crystal & space group & method & remark & heat of formation [eV atom⁻¹] \\
\hline
rhombohedral CuAgBa2 & R3m & HSE06 hybrid DFT & doubtful: it includes the strain energy of another functional's geometry & -0.15 \\